First-principles data

1. BaLa3GeN2 [Cmcm]: DFT (r2SCAN) density ρ 6.12 g/cm^3, E_hull (compound itself excluded from the hull) 111 meV/atom, E_coh per atom 4.97 eV per atom, DOS at EF 0.33 per eV per atom
2. Ti₃C₂Bi₂ [R-3m]: r2SCAN+D4 density ρ 8.21 g/cm^3, DOS at EF 0.351 per eV per atom
3. CaLaCoNiAl4 [P21/m]: DFT (PBEsol) density ρ 4.62 g/cm^3, E_hull (compound itself excluded from the hull) 28 meV/atom, DOS at EF 0.47 per eV per atom
4. Cu₂Cr₃IrSe₈ [P4₃32]: DFT (r2SCAN) density ρ 6.61 g/cm^3, E_hull (compound itself excluded from the hull) 5 meV/atom, E_coh per atom 3.88 eV per atom, DOS at EF 0.38 per eV per atom